## amorphous SiO$_{2}$ surface bearing 1.4 free OH groups per square nanometer, etch step (*O)SiF3 + HF(g) → *OH + SiF4(g) (HF breaking the last Si-O back bond, with a neighbouring group of the surface as the proton's relay; once the site has reacted with 2 HF), surface Si with pre-reaction bonds to F of 1.56, 1.57 and 1.58 Å and to O of 1.59 Å, of which the 1.59 Å one breaks, lateral cell area 1.45 nm²
HSE06-D3(BJ)//r2SCAN+rVV10 with a ωB97M-V cluster correction results
remark: not checked against measurements; one patch of a glass that a learned potential made; one site of one small amorphous model; the surface is metastable, as it has a lower form
ΔE$_{ads}$ prior to reaction (< 0 when bound): -0.41 eV
E(separated products) − E(separated reactants): 0.10 eV
E(adsorbed products) − E(separated reactants): -0.44 eV
E$_{des}$ of the gaseous product: 0.54 eV

## H interstitial in amorphous In-Hf-Zn-O (In:Hf:Zn = 3:1:2), mean of the samples
DFT-r2SCAN results
remark: a learned potential made the glass; not checked against measurements; the RPA puts such levels lower in energy
position of the (+1/-1) defect level below the bottom of the conduction band (energetically most favourable site for each charge, hydride centres only at -1): -0.78 eV

## amorphous In-Zn-O with In:Zn = 1:3, O atom (bonded to 2 In and 2 Zn; 2.92 Å from the defect) at an O vacancy with one H 3.2 Å away (charge -1; as H on metal; the missing O was bonded to 4 Zn; the metals nearest to the vacant site are Zn at 1.5 Å, Zn at 1.6 Å, Zn at 2.0 Å, Zn at 2.7 Å and Zn at 3.2 Å)
LAK on r2SCAN geometries results
remark: such values missed their lab check; a learned potential made the glass; it may ionize in a larger cell; metals trap two of the electrons, and in HSE06 such forms are almost never as stable as charge +1
NQCC C_Q for ¹⁷O: 2.90 MHz

## GaN(0001) with 0.75 ML OH and 0.25 ML H$_{2}$O on the uppermost Ga atoms (ML per top Ga), reaction O-H* + Si2Cl6 → O-Si(SiCl3)Cl2* + HCl (first ligand exchange; SiCl3 = trichlorosilyl), 1.05 nm² surface cell
transition-state theory on RPBE//r2SCAN+rVV10 results
remark: r2SCAN+rVV10 missed its lab check on barriers; the polar slab has an unscreened field
decadic logarithm of the rate per available site in 1/s, from the gas phase over the barrier, at 1 Torr and 100 °C: -20.1
decadic logarithm of the rate per available site in 1/s, from the gas phase over the barrier, at 1 Torr and 200 °C: -16.0
decadic logarithm of the rate per available site in 1/s, from the gas phase over the barrier, at 1 Torr and 300 °C: -13.3
decadic logarithm of the rate per available site in 1/s, from the gas phase over the barrier, at 1 Torr and 400 °C: -11.3

## surface reaction RuOF$_{4}$_ads → RuOF$_{3}$_ads + F_ads on Ru(0001) with 15.7 × 10¹⁴ cm⁻² of preadsorbed Zn, surface cell area 1.02 nm²
harmonic transition-state theory on rev-vdW-DF2 results
remark: this method missed its lab check on clean surfaces' barriers; an adsorbed state may be short-lived; the barrier may be far too high, as the path may not begin at the reactant's lowest pose; may be too fast, as any rise to the separated fragments isn't counted
log10(k$_{1}$/s⁻¹), forward step, T = 200 °C: 7.8
log10(k$_{1}$/s⁻¹), forward step, T = 300 °C: 8.5
log10(k$_{1}$/s⁻¹), forward step, T = 400 °C: 9.1

## amorphous In-Ga oxide (In:Ga = 1:5), O atom (bonded to 3 Ga; 3.97 Å from the defect) at an O vacancy holding two H (charge +2; as one H on metal and a hydroxyl; the missing O was bonded to 3 Ga; nearest metals Ga at 1.9 Å, Ga at 1.9 Å, Ga at 3.1 Å, Ga at 3.8 Å and Ga at 3.9 Å)
HSE06 on r2SCAN geometries results
remark: such values missed their lab check; a learned potential made the glass
NQCC C_Q for ¹⁷O: 7.09 MHz

## H-terminated AlN(0001) apart from the reaction site, reaction H2(g) + C2H5* → H* + C2H6(g) (exchange with a surface group; the molecule's H atom bonds to the surface group's C atom, and the rest of the molecule stays on the surface) at a surface Al atom, 0.75 ML H coverage, H on an adjacent Al, 1.00 nm² surface cell
RPBE//r2SCAN+rVV10 results
remark: not checked against measurements; a higher saddle may lie on the way
transition-state energy relative to the adsorbed state: 0.69 eV
ΔE‡ measured from the infinitely separated reactants: 0.58 eV

## a-Ga$_{2}$O$_{3}$, O atom (bonded to 3 Ga; 2.48 Å from the defect) at interstitial H (charge -1; as H on metal; nearest metals Ga at 1.5 Å, Ga at 2.5 Å, Ga at 2.8 Å, Ga at 3.0 Å and Ga at 3.2 Å)
HSE06 on r2SCAN geometries results
remark: such values missed their lab check; a learned potential made the glass; usually not the lowest form at this charge; includes a lasting rearrangement of the glass
NQCC C_Q for ¹⁷O: 6.11 MHz

## wurtzite ZnO in P63mc, Sn on Zn's site, net spin 0 μB at charge +2 and 1 μB at charge +1
DFT-r2SCAN results
remark: one charge would lose its carrier to a band; depends on the cell's size; such barriers missed their lab check, and real ones can be far lower
classical e⁻ capture barrier (CCD curve crossing, q$_{initial}$ = +2): 0.08 eV

## I abstraction by adsorbed Al(CH$_{3}$CH(CH$_{2}$)CH$_{3}$)3 from CuI* to form Al(CH$_{3}$CH(CH$_{2}$)CH$_{3}$)3I* and Cu* over θ phase CuAl$_{2}$(101) terminated by Al and Cu
harmonic transition-state theory on r2SCAN+rVV10//rev-vdW-DF2 results
remark: the same calculation in rev-vdW-DF2 missed its lab check on barriers; only an estimate, as no saddle converged
log10(k$_{f}$/s⁻¹) at 200 °C, per site at unit coverages: 7.2
log10(k$_{f}$/s⁻¹) at 300 °C, per site at unit coverages: 8.0
log10(k$_{f}$/s⁻¹) at 400 °C, per site at unit coverages: 8.6
300 °C reverse rate constant per site at unit coverages, log10(k/s⁻¹): 10.5

## V atom inserted into amorphous Ru$_{46}$W$_{28}$N$_{26}$, relaxation started from the biggest holes in the network, averaged over sites
RPBE on r2SCAN geometries results
remark: not checked against measurements; a learned potential made the glass; the glass settled further at some sites
solution energy relative to bulk V: -0.64 eV

## rutile SnO$_{2}$, O self-interstitial, overall spin moment 1 μB when the defect charge is +1, 0 μB when it is 0
DD-r2SCAN results
E(+/0) - E$_{VBM}$: 1.46 eV
E$_{CBM}$ - E(+/0): 2.53 eV

## interstitial hydrogen near the interface between HfO$_{2}$ and Ge(001), 0.4 Å into the Ge from interface 2, the lower (001) face of Ge against HfO2, bonded to 1 O at charge +1, bonded to 1 O at charge -1
DFT-HSE06 results
remark: one site in one model; one charge is only metastable; includes a wider rearrangement of the stack; its rebonding leaves an atom further out short of a bond; the H stays a proton, with its electrons on the stack's own atoms; its depth differs with its charge; this method missed its lab check; includes rebonding
vertical transition level relative to the Ge valence band maximum, q = 0 → -1: 0.54 eV
relaxation energy after the vertical transition from charge 0 to -1: 1.35 eV
mass-weighted displacement ΔQ between charge states 0 and -1: 22.3 amu^½ Å

## seventh transition state in the aqueous cleavage of the Si-N bond of Si(NH2)2(OH)-N(SiH3)2 (a cluster model of silicon nitride) by HF with H3PO4, 3 further explicit waters, etchant at 1 mol/L, its parts already together, associative path; at this point: Si-N breaks
B3LYP-D4/C-PCM results
r(Si–N_leaving): 2.528 Å
magnitude of the imaginary vibrational frequency: 97 cm^-1

## amorphous In-Zn-O with In:Zn = 2:1, 10 non-hydroxyl O atoms (those within 4 Å of the defect) at interstitial H (charge -1; as a hydroxyl; nearest metals Zn at 2.5 Å, Zn at 2.6 Å, In at 2.7 Å, In at 2.8 Å and In at 2.9 Å)
DFT-r2SCAN results
remark: not checked against measurements; a learned potential made the glass; metals trap two of the electrons, and in HSE06 such forms are almost never as stable as charge +1; includes a lasting rearrangement of the glass; without the cell's charged background, about 0.2 eV higher per unit of positive charge
site-averaged initial-state O 1s CLBE shift relative to the same sites without the defect: -0.03 eV

## transition state 1 of the Si(OH)$_{2}$F-OSiH$_{3}$ + HF$_{2}$⁻ reaction in water (Si–O scission, cluster model of SiO$_{2}$), no further explicit waters, etchant at 1 mol/L, associative path; at this point: Si-F forms
B3LYP-D4/C-PCM results
r(Si–O_leaving): 1.627 Å
magnitude of the imaginary vibrational frequency: 146 cm^-1
Si-F distance (forming bond): 2.299 Å
∠(incoming group···central atom–leaving group): 82 deg

## (0001) face of hexagonal-phase La$_{2}$O$_{3}$ after hydroxylation, with OH at an areal density of 10.0 nm⁻², N atom (in C4H13N2OTi; bonded to 2 C and Ti; one of 2 alike) of the adsorbed product of the step O-Ti(NMe2)3* + H2O → O-Ti(NMe2)2(OH)* + HNMe2 (earlier: Ti(NMe2)4 binds at O-H and loses NMe2 as HNMe2), 0.83 nm⁻² coverage
PBEsol ΔSCF on r2SCAN+rVV10 geometries results
remark: its lab check passed, but had no case like this; one of several forms of this termination; the surface is metastable, as it has a lower form; the product may have lower forms; a little less sure, as it converged slowly
N 1s core-level binding energy (CLBE, from the surface's pre-adsorption vacuum level, aligned to one measured peak): 401.41 eV

## Ta in Im$\bar{3}$m, vacancy-mediated migration of Ga, substitutional on the Ta site, paired with V_Ta
DFT-r2SCAN results
net atomic charge of Ga from Bader analysis, lowest-energy state: -0.89 e
magnetic moment of Ga in the lowest-energy state: 0 Bohr magnetons
ground-state relaxation volume: -10.7 Å3
nearest gallium-tantalum separation in the lowest-energy state: 2.85 Å

## reaction Si2Cl6* → 2 SiCl3* on Ni-terminated δ-Ni2Si(100) (axes b < a < c) precovered with 3.8 CO per nm², surface cell area 1.05 nm²
rev-vdW-DF2 results
remark: the layer rearranges into a higher form than its reference, and a lower one may exist; DFT didn't follow the whole path
d$_{TS}$(Si–Si) of the breaking bond: 3.50 Å
magnitude of the TS imaginary frequency with the slab atoms held fixed: 86 cm^-1
total net Bader charge of the adsorbed species in the TS geometry: -0.85 e
ΔE$_{ZPE}$‡ for the forward reaction: -0.06 eV

## InAlP2 (P-4m2) with Si on 3.12% of the P sites (6.8×10²⁰ cm⁻³), ordered alloy, periodic array of neutral dopants, at the undoped r2SCAN lattice, no spin-orbit coupling
TASK on r2SCAN geometries results
remark: not checked against measurements; its carriers are neither clearly free nor bound; the valence band edge is ill-defined
doping-induced shift of the lowest level of the split valence band edge (minority spin): -0.262 eV
share of the valence-band-edge spectral weight in its lowest-energy split component (minority spin): 23 %
doping-induced valence-band-edge shift ΔE$_{v}$ for the second-lowest split component (minority spin): 0.123 eV
spectral weight of the 2nd-lowest sublevel of the split VB edge for minority spin: 46 %
doping-induced energy shift of the third-lowest VBM-derived level, minority spin: 0.488 eV
spectral weight, third-lowest split VBM level, minority spin: 26 %

## Si2N2O in Cmc21, Al on Si's site next to N on O's site, in its lowest form at each charge
DFT-r2SCAN results
remark: the supercell may bias an open shell's anisotropy; not checked against measurements
biaxial strain coefficient of the formation energy, (001) plane, tensile strain positive, charge state q = 0: -148 meV/%
strain derivative of the defect formation energy under uniaxial tension along [100], charge state 0: -49 meV/%

## (100) AuCu$_{3}$ surface in Pm$\bar{3}$m, L12 structure, 18.7 Å slab, relaxed in the 1×1 cell, cut between atomic planes 1.87 Å apart, with Cu outermost on one side and Cu and Au on the other, on the side cut with Cu outermost, for the outermost Cu atom
DFT-r2SCAN results
vertical shift from the bulk lattice site (positive towards the vacuum): -0.06 Å
magnitude of the lateral shift from the unrelaxed bulk position: 0.00 Å
Bader effective charge Q: 0.08 e
minimum Cu-Cu distance: 2.589 Å

## reaction Ni(CH2CHCH2)(Cp)* → Ni(Cp)* + CH2CHCH2* on Si-terminated NiSi2(111) precovered with 15.6 Ni per nm², surface cell area 1.15 nm²
r2SCAN+rVV10//rev-vdW-DF2 results
remark: this method puts whole depositions too far uphill
reaction energy with each species adsorbed separately: -0.31 eV

## amorphous In-Ga-Zn oxide (In:Ga:Zn = 1:4:1), O atom (bonded to 1 In, 1 Ga and 2 Zn; 3.49 Å from the defect) at an O vacancy (charge 0; the missing O was bonded to 2 Ga; nearest metals Ga at 1.7 Å, Ga at 1.7 Å, Zn at 2.7 Å, Ga at 2.9 Å and Zn at 3.1 Å)
DFT-r2SCAN results
remark: such values missed their lab check; a learned potential made the glass
NQCC C_Q for ¹⁷O: -2.07 MHz
asymmetry parameter η of the electric field gradient tensor: 0.72

## one NO molecule on free-standing monolayer H-phase MoS$_{2}$ with a seven-atom vacancy of one Mo and its six S neighbours
rev-vdW-DF2 on r2SCAN+rVV10 geometries results
remark: r2SCAN+rVV10 missed its lab check on the few such cases measured; the molecule can also react with the sheet
E$_{ad}$ at the equilibrium physisorption distance (negative means bound): -0.192 eV

## Ti$_{5}$Si$_{3}$ in P6$_{3}$/mcm, substitutional Rh on the Si site
optB86b-vdW on r2SCAN geometries results
remark: not checked against measurements
defect formation energy of dissolved Rh, chemical potentials fixed by bulk Rh and bulk Si: 1.17 eV

## NbHCl$_{4}$ + H$_{2}$ → NbH$_{2}$Cl$_{3}$ + HCl TS (protolysis, gas phase), on the singlet potential energy surface
ωB97X-D3(BJ) results
magnitude of the imaginary vibrational frequency: 457 cm^-1
Nb–H distance for the extra bond between the two reactants: 2.15 Å
Nb-H Mayer bond order (extra bond between the reactants): 0.16
Σq_Hirshfeld (atoms of reactant 1): -0.01 e

## interstitial Si near the interface of Si4O5N2 on Si(001), 1.6 Å into the Si from interface 1, bonded to 1 N + 1 O + 1 Si at charge +2, bonded to 2 Si at charge -1
DFT-HSE06 results
remark: one site in one model; one charge is only metastable; the defect moves or rebonds away from this site; this method missed its lab check; includes rebonding
vertical transition level relative to the Si valence band maximum, q = +1 → 0: 0.57 eV
relaxation energy after the vertical transition from charge +1 to 0: 1.43 eV
mass-weighted displacement ΔQ between charge states +1 and 0: 21.6 amu^½ Å

## amorphous InGaZnO_x (In/Ga/Zn molar ratio 5/1/3), O atom (neighbours Zn at 1.92 Å (which has 4 O), Zn at 1.97 Å (4 O), Zn at 2.00 Å (4 O), In at 2.32 Å (6 O)), melt-quench model no. 5, without defects, 1 eV smearing, energy calibration from the experimental ZnO peak position
r2SCAN with half a core hole results
remark: not checked against measurements; a learned potential made the glass
O K-edge XAS peak cross-section (1st of 4 peaks): 1.18 Mb
O K-edge XANES peak height (absolute cross section, 2nd of 4 peaks): 1.17 Mb
O K-edge XANES intensity at the top of peak 3 of 4 (as a cross section): 0.65 Mb
peak absorption cross section σ$_{peak}$ at the oxygen K edge (4th peak out of 4): 0.50 Mb

## buckled-dimer Si$_{0.5}$Ge$_{0.5}$(100)p(2×2) surface without adsorbates, C atom (bonded to 3 H and C; one of 2 alike) of intact adsorbed ZnEt2, 0.82 nm⁻² coverage
r2SCAN on r2SCAN+rVV10 geometries results
remark: one random arrangement of the alloy; at best metastable, as a reacted form is lower
C Bader charge (ground state): 0.10 e
QTAIM charge of C in the presence of the core hole, including the hole's charge: -1.10 e
number of electrons gained by the adsorbate on core-hole formation from Bader analysis, which overestimates the charge transfer: 0.13

## gas-phase dissociation ScCp2H → ScCpH + Cp
r2SCAN-D4//ωB97X-D3(BJ) results
remark: not checked against measurements
bond dissociation energy (BDE) at 0 K: 4.38 eV

## the reaction CH3OH* → CH3O* + H* on Mo(321) precovered with 1.2 PhEt per nm², 1.67 nm² cell, PhEt: ethylbenzene
harmonic transition-state theory on RPBE//rev-vdW-DF2 results
log10(k$_{1}$/s⁻¹), forward step, T = 200 °C: 11.6
log10(k$_{1}$/s⁻¹), forward step, T = 300 °C: 11.9
log10(k$_{1}$/s⁻¹), forward step, T = 400 °C: 12.1
300 °C reverse rate constant per site at unit coverages, log10(k/s⁻¹): -4.5